compound  method  energy change in the hop [eV]  migration barrier [eV]
oxygen migration via Si³⁺–Si³⁺–O in model B of the Si(001)/SiO2 interface (entry 50, d(Si–Si) = 2.26 Å, ∠Si–O–Si = 151°)  PET-MAD (a learned potential)  6.18  6.73
hydrogen diffusion via Si⁰-Si³⁺-O in Si(110)/SiO2 interface model H (entry 52, d(Si-Si) = 2.31 Å, ∠Si-O-Si = 146°)  r2SCAN (CP2K, on a learned potential's structure)  0.401  1.44
B hopping along Si⁰-Si³⁺-O at a Si(110)/SiO2 interface, model A (entry 34: Si-Si 2.42 Å, Si-O-Si 143°) at -1.2% strain  r2SCAN (VASP, relaxed)  0.237  1.85
N hopping along O-Si⁴⁺-NH(for O) in amorphous SiO2, model C (around 33: Si-O-Si 126° and 155°)  r2SCAN (VASP, on a learned potential's structure)  -0.794  1.86
Si hopping along O-Si⁴⁺-O in amorphous SiO2, model E (around 25: Si-O-Si 120° and 124°) at +1.5% strain  HSE06 (VASP, on relaxed structures, test path: True)  0.514  1.64
Si(001)/SiO2 interface model A with Ge migrating along NH-Si(IV)-O around site 25 (NH substituted for one O, Si-O-Si angles 148° and 114°)  PET-MAD (a learned potential)  -0.885  2.02
model B (001) Si/SiO2 interface with P moving along Si³⁺-O-Si⁴⁺ (crossing site 3, Si-O-Si angle 128°)  PET-MAD (a learned potential)  0.325  1.51
beryllium moving along the Si(0)–Si(II)–O route at the model A (001) Si–SiO2 interface (entry 30, 2.39 Å Si–Si bond, 141° Si–O–Si angle, total charge +1)  HSE  -0.648  0.245
elementary oxygen diffusion step along Ge–CH2–Si⁴⁺ in non-crystalline SiO2 with an oxygen vacancy defect (germanium substituted for Si³⁺ and CH2 for oxygen, crossing bridge 38 with a Si–O–Si bond angle of 148 degrees)  PET-MAD (a learned potential)  -0.363  1.40
elementary diffusion step of P across the O–Sn–O unit, with Si(IV) replaced by Sn, at the SiO2-on-Si(001) boundary (structural model A, around site 20, 144° and 132° Si–O–Si bridges)  HSE06 (CP2K, on a learned potential's structure, spin orbit: False)  -1.32  0.388
Ge hopping along Si⁰-Si²⁺-O at a Si(001)/SiO2 interface, model A (entry 3: Si-Si 2.40 Å, Si-O-Si 126°)  r2SCAN (VASP, on a learned potential's structure)  0.162  0.789
elementary diffusion step of P across the O–Ge–O unit, with Si(IV) replaced by Ge, at the SiO2-on-Si(001) boundary (structural model A, around site 31, 161° and 148° Si–O–Si bridges)  PET-MAD (a learned potential)  -0.560  0.879